DFT results

r2SCAN predicts that Mn4Ni2PdCu9 in P4/mmm has a shear modulus G of 55 GPa and a Young's modulus E of 147 GPa.
r2SCAN+rVV10 predicts that ScBi (scandium bismuthide) in P6₃/mmc has a shear modulus G of 39.5 GPa and a Young's modulus E of 98.6 GPa.
r2SCAN gives MgAl2O4 in I-42d a shear modulus G of 58 GPa and a Young's modulus E of 152 GPa. Experimentally, MgAl2O4 (Fd-3m) has a Young's modulus of 250 GPa (ceramic). Experimentally, MgAl2O4 (spinel, Fd-3m) has a shear modulus of 108.5 GPa (298 K).
r2SCAN gives Li₈GeO₃N₂ in I-4m2 a shear modulus G of 88 GPa and a Young's modulus E of 206 GPa.
r2SCAN predicts that Ca₂FeGaO₅ in Ima2 has a shear modulus G of 65 GPa and a Young's modulus E of 169 GPa.
r2SCAN predicts that MnThN₃ in Pm-3m has a shear modulus G of 86 GPa and a Young's modulus E of 230 GPa.
r2SCAN predicts that Mn₂FeNi₉ in P-3m1 has a shear modulus G of 105 GPa and a Young's modulus E of 267 GPa.
PBEsol gives Sc₃HfIrPt₃BiSb₃ in R3m a shear modulus G of 59 GPa and a Young's modulus E of 153 GPa.